Calculated properties

We ran transition-state theory with Eckart tunneling on PBE0-D3(BJ)//ωB97X-D3(BJ) on the silylation channel of the gas-phase AlCl₃ + Si₂H₆ reaction leading to Al(SiH₃)Cl₂ + SiH₃Cl (remark: not checked against measurements; part of the path wasn't followed, so the barrier may be higher) and found that its log10 of the bimolecular rate constant in cm³/(molecule·s) at 100 °C (high-pressure limit) is -29.0, its log10 of the bimolecular rate constant in cm³/(molecule·s) at 200 °C (high-pressure limit) is -25.8, its log10 of the bimolecular rate constant in cm³/(molecule·s) at 300 °C (high-pressure limit) is -23.8 and its log10 of the bimolecular rate constant in cm³/(molecule·s) at 400 °C (high-pressure limit) is -22.3.
When the gas-phase proton-transfer reaction Zn(CH₃)₂ + N₂H₄ → Zn(NH₂NH)(CH₃) + CH₄ is calculated with transition-state theory with Eckart tunneling on PW6B95-D3(BJ)//ωB97X-D3(BJ) (remark: the same calculation in ωB97M-V missed its lab check on rates), the log10 of the bimolecular rate constant in cm³/(molecule·s) at 100 °C (high-pressure limit) is -27.4, the log10 of the bimolecular rate constant in cm³/(molecule·s) at 200 °C (high-pressure limit) is -24.6, the log10 of the bimolecular rate constant in cm³/(molecule·s) at 300 °C (high-pressure limit) is -22.6 and the log10 of the bimolecular rate constant in cm³/(molecule·s) at 400 °C (high-pressure limit) is -21.2.
When the gas-phase oxygen atom transfer reaction PtCl₂(CO) + N₂O → PtOCl₂(CO) + N₂ is calculated with transition-state theory with Eckart tunneling on r2SCAN-D4//ωB97X-D3(BJ) (remark: the same calculation in ωB97M-V missed its lab check on rates; needs a change of spin, so may be far slower; strong spin-orbit coupling is left out), the log₁₀ k_∞ at 100 °C (singlet PES, k_∞ in cm³ molec⁻¹ s⁻¹) is -25.8, the log₁₀ k_∞ at 200 °C (singlet PES, k_∞ in cm³ molec⁻¹ s⁻¹) is -23.0, the log₁₀ k_∞ at 300 °C (singlet PES, k_∞ in cm³ molec⁻¹ s⁻¹) is -21.2 and the log₁₀ k_∞ at 400 °C (singlet PES, k_∞ in cm³ molec⁻¹ s⁻¹) is -19.9.
We ran transition-state theory with Eckart tunneling on PBE0-D3(BJ)//ωB97X-D3(BJ) on the silylation channel of the gas-phase Ni(CH₂CHCH₂)₂ + Si₂H₆ reaction leading to Ni(CH₂CHCH₂)(SiH₃) + SiH₃CH₂CHCH₂ (remark: not checked against measurements; overstated, as the saddle lies below the reactants) and found that its log10 of the bimolecular rate constant in cm³/(molecule·s) at 100 °C (high-pressure limit) is -21.4, its log10 of the bimolecular rate constant in cm³/(molecule·s) at 200 °C (high-pressure limit) is -18.3, its log10 of the bimolecular rate constant in cm³/(molecule·s) at 300 °C (high-pressure limit) is -16.7 and its log10 of the bimolecular rate constant in cm³/(molecule·s) at 400 °C (high-pressure limit) is -16.2.
We ran transition-state theory with Eckart tunneling on r2SCAN-D4//ωB97X-D3(BJ) on the gas-phase protolysis Rh(acac)3 + HCl → Rh(acac)2Cl + Hacac (Hacac: acetylacetone (enol), acac: acetylacetonate) (remark: the same calculation in ωB97M-V missed its lab check on rates) and found that its log10 of the bimolecular rate constant in cm³/(molecule·s) at 100 °C (high-pressure limit) is -25.8, its log10 of the bimolecular rate constant in cm³/(molecule·s) at 200 °C (high-pressure limit) is -23.1, its log10 of the bimolecular rate constant in cm³/(molecule·s) at 300 °C (high-pressure limit) is -21.3 and its log10 of the bimolecular rate constant in cm³/(molecule·s) at 400 °C (high-pressure limit) is -20.1.
When the gas-phase proton-transfer reaction MoOCl₄ + HCOOH → MoO(HCOO)Cl₃ + HCl is calculated with transition-state theory with Eckart tunneling on CCSD(T)//ωB97X-D3(BJ) (remark: the same calculation in ωB97M-V missed its lab check on rates; overstated, as the saddle lies below the reactants; its basis overbinds saddles with such heavy atoms, so the barrier is probably too low), the log10 of the bimolecular rate constant in cm³/(molecule·s) at 100 °C (high-pressure limit) is -13.1, the log10 of the bimolecular rate constant in cm³/(molecule·s) at 200 °C (high-pressure limit) is -13.2, the log10 of the bimolecular rate constant in cm³/(molecule·s) at 300 °C (high-pressure limit) is -13.3 and the log10 of the bimolecular rate constant in cm³/(molecule·s) at 400 °C (high-pressure limit) is -13.2.
When the gas-phase protolysis Pt(MeCp)(CH3)3 + CH3CH(CH3)OH → Pt(CH3CH(CH3)O)(MeCp)(CH3)2 + CH4 is calculated with transition-state theory with Eckart tunneling on PBE0-D3(BJ)//ωB97X-D3(BJ) (remark: the same calculation in ωB97M-V missed its lab check on rates), the log10 of the bimolecular rate constant in cm³/(molecule·s) at 100 °C (high-pressure limit) is -39.6, the log10 of the bimolecular rate constant in cm³/(molecule·s) at 200 °C (high-pressure limit) is -34.8, the log10 of the bimolecular rate constant in cm³/(molecule·s) at 300 °C (high-pressure limit) is -31.6 and the log10 of the bimolecular rate constant in cm³/(molecule·s) at 400 °C (high-pressure limit) is -29.3.
We ran transition-state theory with Eckart tunneling on PW6B95-D3(BJ)//ωB97X-D3(BJ) (ωB97X-V for some structures) on the homogeneous gas reaction in which MoF₆ and AlI₃ swap ligands to yield MoF₅I and AlFI₂ (remark: not checked against measurements; overstated, as the saddle lies below the reactants) and found that its log10 of the bimolecular rate constant in cm³/(molecule·s) at 100 °C (high-pressure limit) is -12.7, its log10 of the bimolecular rate constant in cm³/(molecule·s) at 200 °C (high-pressure limit) is -13.1, its log10 of the bimolecular rate constant in cm³/(molecule·s) at 300 °C (high-pressure limit) is -13.4 and its log10 of the bimolecular rate constant in cm³/(molecule·s) at 400 °C (high-pressure limit) is -13.6.
When the gas-phase oxidative addition Ru(tmm)(CO)2 + CH3OH → RuH(CH3O)(tmm)(CO)2 (tmm: trimethylenemethane) is calculated with transition-state theory with Eckart tunneling on PW6B95-D3(BJ)//ωB97X-D3(BJ) (remark: the same calculation in ωB97M-V missed its lab check on rates; may be far slower at low pressure), the log10 of the bimolecular rate constant in cm³/(molecule·s) at 100 °C (high-pressure limit) is -29.2, the log10 of the bimolecular rate constant in cm³/(molecule·s) at 200 °C (high-pressure limit) is -26.2, the log10 of the bimolecular rate constant in cm³/(molecule·s) at 300 °C (high-pressure limit) is -24.1 and the log10 of the bimolecular rate constant in cm³/(molecule·s) at 400 °C (high-pressure limit) is -22.7.
We ran transition-state theory with Eckart tunneling on ωB97M-V//ωB97X-D3(BJ) on the gas-phase ligand exchange Si(CH3)3(N(CH3)2) + Al(CH3)3 → Si(CH3)4 + Al(N(CH3)2)(CH3)2 (remark: not checked against measurements) and found that its log10 of the bimolecular rate constant in cm³/(molecule·s) at 100 °C (high-pressure limit) is -26.8, its log10 of the bimolecular rate constant in cm³/(molecule·s) at 200 °C (high-pressure limit) is -24.8, its log10 of the bimolecular rate constant in cm³/(molecule·s) at 300 °C (high-pressure limit) is -23.4 and its log10 of the bimolecular rate constant in cm³/(molecule·s) at 400 °C (high-pressure limit) is -22.4.
We ran transition-state theory with Eckart tunneling on r2SCAN-D4//ωB97X-D3(BJ) on the gas-phase reaction MoO2Br2 + Si(OH)(CH3)(OSiH3)2 → MoO(OSi(CH3)(OSiH3)2)(OH)Br2 (second reactant: a molecular model of a silanol beside a methyl; surface modeled: a low-k organosilicate) (remark: not checked against measurements) and found that its log10 of the bimolecular rate constant in cm³/(molecule·s) at 100 °C (high-pressure limit) is -23.9, its log10 of the bimolecular rate constant in cm³/(molecule·s) at 200 °C (high-pressure limit) is -22.6, its log10 of the bimolecular rate constant in cm³/(molecule·s) at 300 °C (high-pressure limit) is -21.8 and its log10 of the bimolecular rate constant in cm³/(molecule·s) at 400 °C (high-pressure limit) is -21.1.
We ran transition-state theory with Eckart tunneling on PW6B95-D3(BJ)//ωB97X-D3(BJ) on the gas-phase reaction HfCl4 + cyclo[OSiH2OSiH2] → Hf(OSiH2OSiH2Cl)Cl3 (second reactant: a molecular model of a siloxane ring of two Si; surface modeled: silica) (remark: not checked against measurements; overstated, as the saddle lies below the reactants) and found that its log10 of the bimolecular rate constant in cm³/(molecule·s) at 100 °C (high-pressure limit) is -9.6, its log10 of the bimolecular rate constant in cm³/(molecule·s) at 200 °C (high-pressure limit) is -9.7, its log10 of the bimolecular rate constant in cm³/(molecule·s) at 300 °C (high-pressure limit) is -10.0 and its log10 of the bimolecular rate constant in cm³/(molecule·s) at 400 °C (high-pressure limit) is -10.5.